Calculated properties

Task: estimate the HISS result for MoMnGaC (P-3m1).
Answer: mean density of states in a window of roughly ±0.2 eV centred on E<sub>F</sub> 0.247 states/eV per atom, spin polarisation in the vicinity of the Fermi level -12.59 % and largest single-site spin moment (m<sub>max</sub>) 3.646 Bohr magnetons

Task: estimate the MS-PBEl result for TaCo<sub>4</sub>Ti<sub>5</sub> (P4/mmm) (remark: doubtful: the cells may be in different spin or electronic states, so their differences needn't come from the stated change).
Answer: mean density of states in a window of roughly ±0.2 eV centred on E<sub>F</sub> 1.121 states/eV per atom